DFT results

Compound; Space group; Theory; Static refractive index n(0); Electronic part of the relative permittivity (ε_el); Index of refraction n for 589 nm light; Static electronic birefringence; Birefringence at a wavelength of 589 nm; Abbe number
CaGdO(BO3); Pnma, no. 62; r²SCAN shifted to the HSE06 gap; 1.77; 3.13; 1.79; 0.026; 0.027; 54